Crystal & Case & Theory & Remark & Result \\
\hline
H–As pair (neutral atoms, isolated) & energetically lowest electronic state obtained & scalar-relativistic r2SCAN & - & highest occupied orbital energy (0.05 Å apart) -6.22 eV; highest occupied orbital energy (0.07 Å apart) -6.18 eV; highest occupied orbital energy (0.1 Å apart) -6.16 eV; highest occupied orbital energy (0.125 Å apart) -6.20 eV; highest occupied orbital energy (0.15 Å apart) -6.26 eV; highest occupied orbital energy (0.2 Å apart) -6.36 eV \\
isolated neutral Ne–Ne atom pair & energetically lowest electronic state obtained & scalar-relativistic r2SCAN & - & highest occupied orbital energy (0.35 Å apart) -5.47 eV; highest occupied orbital energy (0.4 Å apart) -3.95 eV; highest occupied orbital energy (0.45 Å apart) -4.30 eV; highest occupied orbital energy (0.5 Å apart) -4.12 eV; highest occupied orbital energy (0.6 Å apart) -3.92 eV; highest occupied orbital energy (0.7 Å apart) -3.83 eV \\
Ne–In pair (neutral atoms, isolated) & energetically lowest electronic state obtained & scalar-relativistic r2SCAN & - & highest occupied orbital energy (0.2 Å apart) -6.27 eV; highest occupied orbital energy (0.25 Å apart) -6.16 eV; highest occupied orbital energy (0.3 Å apart) -5.97 eV; highest occupied orbital energy (0.35 Å apart) -5.44 eV; highest occupied orbital energy (0.4 Å apart) -5.22 eV; highest occupied orbital energy (0.45 Å apart) -5.33 eV \\
F–Si pair (neutral atoms, isolated) & energetically lowest electronic state obtained & scalar-relativistic r2SCAN & - & highest occupied orbital energy (0.35 Å apart) -5.54 eV; highest occupied orbital energy (0.4 Å apart) -5.12 eV; highest occupied orbital energy (0.45 Å apart) -4.76 eV; highest occupied orbital energy (0.5 Å apart) -4.46 eV; highest occupied orbital energy (0.6 Å apart) -3.95 eV; highest occupied orbital energy (0.7 Å apart) -4.30 eV \\
an isolated pair of neutral S and Br atoms & lowest electronic state found & scalar-relativistic r2SCAN & - & highest occupied orbital energy (1.8 Å apart) -5.13 eV; highest occupied orbital energy (2 Å apart) -5.64 eV \\
N–Nb pair (neutral atoms, isolated) & energetically lowest electronic state obtained & scalar-relativistic r2SCAN & - & highest occupied orbital energy (0.15 Å apart) -4.98 eV; highest occupied orbital energy (0.2 Å apart) -5.02 eV; highest occupied orbital energy (0.25 Å apart) -4.95 eV; highest occupied orbital energy (0.3 Å apart) -4.43 eV; highest occupied orbital energy (0.35 Å apart) -4.25 eV; highest occupied orbital energy (0.4 Å apart) -4.15 eV \\
Cr–Tl pair (neutral atoms, isolated) & energetically lowest electronic state obtained & scalar-relativistic r2SCAN & - & highest occupied orbital energy (0.3 Å apart) -2.05 eV; highest occupied orbital energy (0.35 Å apart) -2.57 eV; highest occupied orbital energy (0.4 Å apart) -4.34 eV; highest occupied orbital energy (0.45 Å apart) -4.54 eV; highest occupied orbital energy (0.5 Å apart) -4.70 eV; highest occupied orbital energy (0.6 Å apart) -4.17 eV \\
As–Te pair (neutral atoms, isolated) & energetically lowest electronic state obtained & scalar-relativistic r2SCAN & the basis may hold a barely bound electron too tightly & highest occupied orbital energy (0.4 Å apart) -0.83 eV \\
Ga–Cs pair (neutral atoms, isolated) & energetically lowest electronic state obtained & scalar-relativistic r2SCAN & - & highest occupied orbital energy (1.3 Å apart) -3.45 eV; highest occupied orbital energy (1.4 Å apart) -3.44 eV; highest occupied orbital energy (1.5 Å apart) -3.40 eV; highest occupied orbital energy (1.6 Å apart) -3.35 eV; highest occupied orbital energy (1.8 Å apart) -3.19 eV; highest occupied orbital energy (2 Å apart) -3.02 eV \\
Ag–In pair (neutral atoms, isolated) & energetically lowest electronic state obtained & scalar-relativistic r2SCAN & - & highest occupied orbital energy (0.8 Å apart) -5.57 eV; highest occupied orbital energy (0.9 Å apart) -5.88 eV; highest occupied orbital energy (1 Å apart) -5.61 eV; highest occupied orbital energy (1.1 Å apart) -5.55 eV; highest occupied orbital energy (1.2 Å apart) -5.05 eV; highest occupied orbital energy (1.3 Å apart) -4.37 eV \\
He–Se pair (neutral atoms, isolated) & energetically lowest electronic state obtained & scalar-relativistic r2SCAN & - & highest occupied orbital energy (2.2 Å apart) -5.88 eV; highest occupied orbital energy (2.4 Å apart) -5.91 eV; highest occupied orbital energy (2.6 Å apart) -5.93 eV; highest occupied orbital energy (2.8 Å apart) -5.95 eV \\
Al–Sb pair (neutral atoms, isolated) & energetically lowest electronic state obtained & scalar-relativistic r2SCAN & - & highest occupied orbital energy (0.6 Å apart) -2.38 eV; highest occupied orbital energy (0.7 Å apart) -5.77 eV; highest occupied orbital energy (0.8 Å apart) -6.95 eV; highest occupied orbital energy (0.9 Å apart) -7.11 eV; highest occupied orbital energy (1 Å apart) -7.22 eV; highest occupied orbital energy (1.1 Å apart) -7.18 eV \\
P–Sr pair (neutral atoms, isolated) & energetically lowest electronic state obtained & scalar-relativistic r2SCAN & - & highest occupied orbital energy (0.5 Å apart) -4.42 eV; highest occupied orbital energy (0.6 Å apart) -3.86 eV; highest occupied orbital energy (0.7 Å apart) -4.14 eV; highest occupied orbital energy (0.8 Å apart) -3.06 eV; highest occupied orbital energy (0.9 Å apart) -3.97 eV; highest occupied orbital energy (1 Å apart) -2.72 eV \\
an isolated pair of neutral F and Ca atoms & lowest electronic state found & scalar-relativistic r2SCAN & - & highest occupied orbital energy (0.9 Å apart) -2.53 eV; highest occupied orbital energy (1 Å apart) -2.52 eV; highest occupied orbital energy (1.1 Å apart) -2.57 eV; highest occupied orbital energy (1.2 Å apart) -2.65 eV; highest occupied orbital energy (1.3 Å apart) -2.77 eV; highest occupied orbital energy (1.4 Å apart) -2.91 eV \\
Mg–Ag pair (neutral atoms, isolated) & energetically lowest electronic state obtained & scalar-relativistic r2SCAN & - & highest occupied orbital energy (0.5 Å apart) -5.96 eV; highest occupied orbital energy (0.6 Å apart) -5.77 eV; highest occupied orbital energy (0.7 Å apart) -4.65 eV; highest occupied orbital energy (0.8 Å apart) -4.86 eV; highest occupied orbital energy (0.9 Å apart) -4.82 eV; highest occupied orbital energy (1 Å apart) -4.17 eV \\
Ga–Sr pair (neutral atoms, isolated) & energetically lowest electronic state obtained & scalar-relativistic r2SCAN & - & highest occupied orbital energy (2 Å apart) -3.27 eV; highest occupied orbital energy (2.2 Å apart) -3.40 eV; highest occupied orbital energy (2.4 Å apart) -3.56 eV; highest occupied orbital energy (2.6 Å apart) -3.35 eV \\